Ir5InGa4 (space group P4/mmm), (101) surface, 11.8 Å film by BEEF-vdW (remark: doubtful) → electronic DOS in a window of about ±0.2 eV centered on the Fermi energy 0.428 states/eV per atom
Zr2PtGe2 (space group C2/m) by SOGGA → electronic DOS in a window of about ±0.2 eV centered on the Fermi energy 0.472 states/eV per atom